r²SCAN run on tetragonal HfNi₂Si₂ [I4/mmm], neutral missing Hf atom, 25-atom simulation cell finished: density of states within about 0.4 eV of the Fermi energy = 0.565 states/eV per atom
GGA-PBEsol run on TaS2, neutral Ta vacancy in a sheet, 36-atom cell (remark: doubtful) finished: density of states within about 0.4 eV of the Fermi energy = 0.596 states/eV per atom
optB86b-vdW run on rhombohedral Ti₂CN [R3̄m], substitutional vanadium on the Ti site, 1/14 substitution finished: density of states within about 0.4 eV of the Fermi energy = 0.337 states/eV per atom
GGA-PBEsol run on Cu, neutral N interstitial, 27-atom simulation cell finished: density of states within about 0.4 eV of the Fermi energy = 0.310 states/eV per atom
GGA-PBE run on cubic Hf₄CN₃ [Pm3̄m] finished: density of states within about 0.4 eV of the Fermi energy = 0.260 states/eV per atom
GGA-PBEsol run on tetragonal Sr₂FeO₃Cl [P4/nmm] (remark: not the ground state; doubtful) finished: density of states within about 0.4 eV of the Fermi energy = 0.276 states/eV per atom, spin polarisation in the vicinity of the Fermi level = -57.94 %
DFT-LDA run on HfRhGe [P-62m] finished: density of states within about 0.4 eV of the Fermi energy = 0.593 states/eV per atom
GGA-PBE run on tetragonal Ni₃Fe [I4/mmm], neutral missing Ni atom (site 2 of 2), 32-atom simulation cell (remark: doubtful) finished: density of states within about 0.4 eV of the Fermi energy = 1.027 states/eV per atom, spin polarisation in the vicinity of the Fermi level = -55.33 %, cell spin magnetic moment = 35.91 μ_B, largest atomic spin magnetic moment = 2.871 μ_B
GGA-PBE run on cubic In₃GaBr₃ [Pm3̄m] (remark: doubtful) finished: density of states within about 0.4 eV of the Fermi energy = 0.304 states/eV per atom
GGA-PBE run on LaPdGa6 [P4/mmm], neutral Pd vacancy, 32-atom cell finished: density of states within about 0.4 eV of the Fermi energy = 0.339 states/eV per atom
DFT-LDA run on tetragonal HfWO₄ [P4/mmm], substitutional La on the Hf site, 1/4 substitution finished: density of states within about 0.4 eV of the Fermi energy = 0.515 states/eV per atom
SCAN run on trigonal PtMoSe₃Te [P3m1] finished: density of states within about 0.4 eV of the Fermi energy = 0.421 states/eV per atom
GGA-PBEsol run on Li2Fe2PAs [P4mm], Mg substituting for Li (next to 4 As, 4 Fe and 1 P), 12.5% Mg finished: density of states within about 0.4 eV of the Fermi energy = 0.520 states/eV per atom
GGA-PBEsol run on TaWMoS6, sheet finished: density of states within about 0.4 eV of the Fermi energy = 0.312 states/eV per atom
DFT-LDA run on trigonal Pt₆Ge₂Si [P31m], neutral missing Ge atom, 27-atom simulation cell finished: density of states within about 0.4 eV of the Fermi energy = 0.386 states/eV per atom
GGA-PBEsol run on L12 PtAu₃, neutral Au self-interstitial, 32-atom simulation cell (remark: doubtful) finished: density of states within about 0.4 eV of the Fermi energy = 0.413 states/eV per atom
r²SCAN run on tetragonal ordered Al₀.₅In₀.₅ [P4/mmm] finished: density of states within about 0.4 eV of the Fermi energy = 0.401 states/eV per atom
PBE+D3(BJ) run on hexagonal TaMoS₂Se₂ [P6̄m2] (remark: doubtful) finished: density of states within about 0.4 eV of the Fermi energy = 0.397 states/eV per atom
MS2 run on monoclinic PdNi₃Si₄ [Pm], substitutional Pt on the Ni site (site 1 of 3), Pt doping level: 16.7% finished: density of states within about 0.4 eV of the Fermi energy = 0.299 states/eV per atom
GGA-PBE run on tetragonal CaGaN [P4/nmm], substitutional Zr on the Ca site, 1/8 substitution (remark: doubtful) finished: density of states within about 0.4 eV of the Fermi energy = 0.114 states/eV per atom
GGA-PBEsol run on 211 MAX phase V₂AlC, substitutional Zn on the Al site, 1/8 substitution finished: density of states within about 0.4 eV of the Fermi energy = 0.553 states/eV per atom
GGA-PBE run on trigonal Ge₂SbGaTe₅ [P3m1], neutral antisite Ge on the Sb sublattice, 36-atom simulation cell finished: density of states within about 0.4 eV of the Fermi energy = 0.333 states/eV per atom
r2SCAN+SOC run on monoclinic ordered Si₀.₅Ge₀.₁₂₅Sn₀.₃₇₅ [P2] finished: density of states within about 0.4 eV of the Fermi energy = 0.041 states/eV per atom
WC run on orthorhombic HfVB₄ [Immm] finished: density of states within about 0.4 eV of the Fermi energy = 0.353 states/eV per atom